Simulation summary

Calculations on a hafnium dopant on an aluminum site next to the aluminum vacancy in theta-aluminium oxide (C2/m) (charge +1, spin 3/2, on the Al site with 4 O at a mean 1.77 Å and the Al site with 4 O at a mean 1.77 Å, about Cs symmetry, nucleus: O with 3 Al at 1.77 to 1.97 Å, 3.81 Å from the atom with the most spin) with HSE06 (remark: the ground state is unsure) yield an isotropic ¹⁷O hyperfine coupling a of -16.6 MHz, an axial ¹⁷O hyperfine coupling b (A∥ = a + 2b) of -12.1 MHz, a quadrupole coupling eQVzz/h of ¹⁷O of 0.67 MHz, a field-gradient asymmetry η of 0.54, a net spin on the atom (in its Voronoi cell) of 0.209 electrons and a net s spin on the atom (in its PAW sphere) of 0.008 electrons.

With r²SCAN on HSE06 geometries, we obtain for a rhodium dopant on a hafnium site in m-hafnium dioxide (charge -2, spin 1/2, about C1 symmetry, nucleus: O with 2 Hf at 1.99 to 2.09 Å and 1 Rh at 2.02 Å, 2.02 Å from the atom with the most spin) (remark: in a test radical the isotropic part was over 25% off the all-electron value) an isotropic ¹⁷O hyperfine coupling a of -2.95 MHz and an axial ¹⁷O hyperfine coupling b (A∥ = a + 2b) of -0.31 MHz.

Calculations on a cobalt dopant on a zirconium site in monoclinic zirconium oxide (P21/c) (charge 0, spin 5/2, about C1 symmetry, nucleus: O with 2 Zr at 2.02 to 2.03 Å and 1 Co at 2.06 Å, 2.06 Å from the atom with the most spin) with DD-PBE0 on HSE06 geometries yield an isotropic ¹⁷O hyperfine coupling a of -10.6 MHz, an axial ¹⁷O hyperfine coupling b (A∥ = a + 2b) of -4.19 MHz, a quadrupole coupling eQVzz/h of ¹⁷O of -1.59 MHz and a net spin on the atom (in its Voronoi cell) of 0.125 electrons.

With DD-PBE0 on HSE06 geometries, we obtain for a calcium dopant on a gallium site next to a gallium interstitial in monoclinic gallia (charge +1, spin 1/2, on the Ga site with 6 O at a mean 2.00 Å, about C1 symmetry, nucleus: O with 4 Ga at 1.89 to 2.11 Å, 1.89 Å from the atom with the most spin) (remark: this charge is never the stable one) an isotropic ¹⁷O hyperfine coupling a of -74.2 MHz, an axial ¹⁷O hyperfine coupling b (A∥ = a + 2b) of -10.1 MHz, a quadrupole coupling eQVzz/h of ¹⁷O of 1.84 MHz and a net spin on the atom (in its Voronoi cell) of 0.066 electrons.